Computed values

## NH2- and NH-covered beta-phase Si3N4(0001) (6.0 and 6.0 per nm², respectively), Al atom (bonded to O and 2 C, and to N of the surface) of intact adsorbed AlMe2(OiPr), surface coverage 0.67 nm⁻²
r²SCAN+rVV10 results
r(Al-O): 1.77 angstrom
r(Al-C): 1.98 angstrom
Al(adsorbate)-N(surface) bond distance: 1.99 angstrom
z coordinate relative to the highest non-hydrogen atom of the slab without adsorbate: 1.9 angstrom

## polar orthorhombic (Pca21) HfO2 with Ga on 12.5% of the cation sites and Ta on 12.5% of the cation sites, stress-free, one quasi-random Hf24Ga4Ta4O64 cell, uniform polarization reversal with the polar and spacer layers swapping roles
HSE06 on r²SCAN+rVV10 geometries results
remark: not checked against measurements; may be too low, as this method's own top may lie elsewhere
polarization switching barrier: 1.2 meV per formula unit

## the reaction OBO* → BO* + O* on Ru(0001)
optB88-vdW//rev-vdW-DF2 results
remark: the same calculation in rev-vdW-DF2 missed its lab check
forward barrier E_a,fwd, referenced to the adsorbed reactant: 1.11 eV

## the gas-phase dissociative ionization e⁻ + nBu → nPr⁺ (rearranged) + CH2 + 2 e⁻, parent molecule: butyl radical
CCSD(T)//ωB97X-D3(BJ) results
remark: not checked against measurements
thermodynamic threshold (T = 0 K): 11.44 eV

## amorphous In-Ga-Zn oxide (In:Ga:Zn = 2:1:1), In atom (bonded to 6 O; 3.15 Å from the defect) at interstitial H (charge -1; as a hydroxyl; nearest metals Zn at 2.1 Å, Zn at 2.3 Å, Ga at 2.3 Å, In at 2.7 Å and In at 3.0 Å)
DFT-r2SCAN results
remark: such values missed their lab check, which had only other elements; a learned potential made the glass; it may ionize in a larger cell; metals trap two of the electrons, and in HSE06 such forms are almost never as stable as charge +1
C_Q (e²qQ/h) of ¹¹⁵In: -150 MHz
asymmetry parameter η of the electric field gradient tensor: 0.20

## the aqueous cleavage of the Si-N bond of SiH(NH2)2-NHSiH3 (a cluster model of hydrogen-rich nitride or polysilazane) by HF, 3 further explicit waters, etchant at 1 mol/L, associative path
PBE0-D3(BJ)/SMD//B3LYP-D4 results
remark: this method missed its lab check
free energy of the pre-reaction complex with respect to the isolated reactants at 25 °C: 3.1 kJ/mol
Gibbs energy of activation Δ‡G for TS1 measured from the isolated reactants (formation of the Si-F bond, 25 °C): 16.2 kJ/mol
free energy of intermediate 1 (adduct) at 25 °C with respect to the separated reactants: -47.7 kJ/mol
free energy of intermediate 2 (an adduct) with respect to the isolated reactants at 25 °C: -4.7 kJ/mol
G_rel of TS3 (Si–O formation + H transfer, 25 °C, zero at isolated reactants): 13.9 kJ/mol
relative Gibbs energy of intermediate 3 (adduct, 25 °C, separated reactants = 0): -59.8 kJ/mol

## non-crystalline Ta2O5 bearing 4.7 surface OH groups per nm², reaction O-H* + HfCp(NMe2)3 → O-Hf(C5H5)(NMe2)2* + HNMe2 (first ligand exchange), cell area 1.27 nm²
r²SCAN+rVV10 results
remark: one patch of a glass that a learned potential made
highest occupied level of the slab relative to the vacuum level before the reaction: -6.64 eV
E_LUMO of the slab vs. vacuum (before the step): -2.91 eV
position of the slab's highest filled level on the vacuum scale following the reaction and release of any volatile product: -4.89 eV
post-reaction slab LUMO (vs. vacuum, any volatile product removed): -2.44 eV

## BN in F-43m, F on N's site, charge +1, 1 unpaired electron, no free-carrier scattering, 1e20 defects/cm³
r²SCAN + T-matrix and Boltzmann transport results
remark: this method missed its lab check on dopants that give free carriers; the defect's scattering is probably a little low; leaves out scattering by the defect's spin or reorientation; rough, as an atom is too loosely held to be harmonic
average phonon-defect scattering rate at 3 THz: 19 ns⁻¹
average phonon-defect scattering rate at 4 THz: 4.7 ns⁻¹
average phonon-defect scattering rate at 6 THz: 7.2 ns⁻¹
average phonon-defect scattering rate at 8 THz: 120 ns⁻¹
average phonon-defect scattering rate at 12 THz: 89 ns⁻¹
average phonon-defect scattering rate at 16 THz: 120 ns⁻¹

## α-cristobalite SiO2(101) with 4.9 single silanols per nm², band of the bend of OH bonded to Si (the 3rd highest in wavenumber of 3 such; one mode per cell) at the reacting site after the step O-SiH2I* + H2O → O-SiH2(OH)* + HI (earlier: SiH2I2 binds at O-H and loses I as HI), 1.6 nm² cell
rev-vdW-DF2 results
remark: not checked against measurements; the product may have lower forms
absolute IR intensity A per cell (E-field perpendicular to the surface): 0.2 km/mol

## a bilayer of H-MoSTe (S-Mo-Te from the bottom) on WSe2 in AbA AbA stacking, sites lettered from the bottom, anions in capitals, strained to a common lattice
HSE06-D3(BJ) on r²SCAN+rVV10 geometries results
remark: not checked against measurements
potential step (top vacuum minus bottom vacuum): 1545.2 mV

## *IrCl(CO)3 + *AlH3 → *Ir(CO)3 + *AlH3Cl on the mixed Al/Ir-terminated IrAl(110) surface
harmonic transition-state theory on optB88-vdW//rev-vdW-DF2 results
remark: the same calculation in rev-vdW-DF2 missed its lab check on barriers; a bond is so stretched that an adsorbate may be little more than its pieces; the path may rise further; the barrier may be far too high, as the path may not begin at the reactant's lowest pose; only an estimate, as no saddle converged
log10 of the forward reaction rate per site in s⁻¹ at unit coverages and 200 °C: 1.5
log10 of the forward reaction rate per site in s⁻¹ at unit coverages and 300 °C: 3.4
log10 of the forward reaction rate per site in s⁻¹ at unit coverages and 400 °C: 4.7
log10 of the reverse rate constant in s⁻¹ at 300 °C, per site at unit coverages: -6.7

## gaseous Ru(C2H4)(CO)3⁻, doublet, anion of: tricarbonyl(ethylene)ruthenium
ωB97X-D3(BJ) results
Hirshfeld charge of the ruthenium atom: 0.18 e
sum of Hirshfeld atomic charges over the ethylene ligand: -0.41 e
lowest Hirshfeld charge on any carbonyl ligand: -0.27 e
most positive stockholder (Hirshfeld) charge on a single carbon monoxide ligand: -0.24 e
Hirshfeld atomic spin population of ruthenium: 0.59
Hirshfeld spin population on the ethylene ligand: 0.06

## amorphous Ga-Zn oxide (Ga:Zn = 1:5), O atom (bonded to 4 Zn; 3.88 Å from the defect) at interstitial H (charge -1; as a hydroxyl; nearest metals Zn at 2.4 Å, Zn at 2.4 Å, Zn at 2.4 Å, Ga at 2.9 Å and Zn at 2.9 Å)
LAK on r²SCAN geometries results
remark: such values missed their lab check; a learned potential made the glass; metals trap two of the electrons, and in HSE06 such forms are almost never as stable as charge +1
NQCC C_Q for ¹⁷O: 1.60 MHz

## [Ir(NH3)(H2O)5]³⁺(aq) + NH3(aq) ⇌ [Ir(NH3)2(H2O)4]³⁺(aq) + H2O
LC-ωPBE-D3(BJ)/SMD//B3LYP-D4 with no outer waters results
remark: the same calculation in ωB97M-V/SMD missed its lab check; the method's mean absolute error on like measurements is 8.8 log units
log10 K_assoc at T = 25 °C: 15.8

## HBr adsorbed on bare Ti(0001), coverage 0.84 per nm², intact
r²SCAN+rVV10 results
remark: the slab's magnetism is unchecked; the slab's magnetism is probably much exaggerated; at best metastable, as a reacted form is lower in r2SCAN+rVV10; some Bader basins are ill defined
adsorbate charge state from Bader charge analysis (net charge, electron gain negative): -0.08 e

## F-terminated Si(100)-(2×1), one F per dimer atom, etch step (*Ge)SiF3 + F(g) → *Ge• + SiF4(g) (F• breaking the last Si-Ge back bond, from the Si side; once the site has reacted with 2 F2; Ge in place of two of the site's Si neighbours), 1.18 nm² supercell
RPBE//r²SCAN+rVV10 results
remark: r2SCAN+rVV10 missed its lab check on barriers; no saddle was found; other bonds change too; semilocal DFT tends to lower or remove radicals' barriers
max_(i<j) (E_j − E_i) along the reaction path, including desorption: 0.00 eV

## CH3CH2CH2* → CH3CH2CH* + H* on N/Ti-terminated TiN(100)
optB88-vdW//rev-vdW-DF2 results
remark: not checked against measurements
reaction energy for separately adsorbed reactants and products: 1.37 eV

## non-crystalline TiO2 with 4.1 surface OH groups per square nanometer, MoOCl4 adsorbed, surface cell area 1.46 nm²
transition-state theory on HSE06-D3(BJ)//r²SCAN+rVV10 results
remark: not checked against measurements; one patch of a glass that a learned potential made
k_B T² d ln k_des/dT for molecular desorption at 250 °C: 1.23 eV
150 °C rate constant for desorption as the intact molecule, as log10(k/s⁻¹): 3.2
250 °C rate constant for desorption as the intact molecule, as log10(k/s⁻¹): 6.0
350 °C rate constant for desorption as the intact molecule, as log10(k/s⁻¹): 7.9
450 °C rate constant for desorption as the intact molecule, as log10(k/s⁻¹): 9.2

## disordered RuO2 layer on Ru(0001), with 3.8 OH per nm² (a model of ruthenium's native oxide), reaction O-H* + RuO4 → O* and (RuO4·H)*, surface cell area 1.57 nm²
rev-vdW-DF2//r²SCAN+rVV10 results
remark: r2SCAN+rVV10 missed its lab check on barriers; its electronic state is in doubt; one patch of a glass that a learned potential made; other bonds change too
transition-state energy relative to the separated reactants: -0.75 eV

## hydroxylated monoclinic ZrO2(-111) surface (4.5 bridging OH/nm²), reacted hexafluoroacetylacetone (enol) (split into C5HF6O2 (on Zr) and H (on O)), surface coverage 0.75 nm⁻²
r²SCAN on r²SCAN+rVV10 geometries results
remark: other products may be lower
change in vacuum level on adsorption (after minus before): -0.02 eV

## HCl-adsorbed bixbyite Y2O3(111) (4.6 HCl/nm², initially bare), 1.94 nm² supercell
r²SCAN+rVV10 results
remark: a rebuilt layer, which a real surface needn't reach; from a provisional projection
baseline mean ICOHP per surviving Y–O back bond, prior to modification, surface Y that goes on to bond 1 added Cl: -3.78 eV
mean ICOHP per intact Y–O back bond in the modified surface, surface Y carrying 1 added Cl: -3.26 eV

## rutile TiO2 with 2 Al_Ti and 1 V_O per 8-f.u. cell, lowest arrangement found, (101) film strained 50% of the way to the lattice of IrO2, space group P1
r²SCAN+rVV10 results
remark: not checked against measurements
fractional contribution of oxygen to the valence band edge: 0.98
fractional contribution of titanium to the conduction band edge: 0.89
fractional contribution of oxygen to the conduction band edge: 0.09

## alpha-Al2O3, O_i-O_i associate, charge -1, spin 1/2, about C1 symmetry, nucleus: Al with 7 O at 1.89 to 2.17 Å, 1.91 Å from the atom with the most spin
r²SCAN on HSE06 geometries results
remark: this charge is never the stable one
e²qQ/h of ²⁷Al: 3.52 MHz
local spin population from Voronoi analysis: -0.006 electrons

## the aqueous reaction H2O + GeH(OH)(GeH3)2 → H2 + Ge(OH)2(GeH3)2, undissociated molecules at 1 mol/L in pure water, no explicit solvent
LC-ωPBE-D3(BJ)/SMD//B3LYP-D4 results
remark: checked against only a few measurements
ΔG_rxn at 25 °C: -14.1 kJ/mol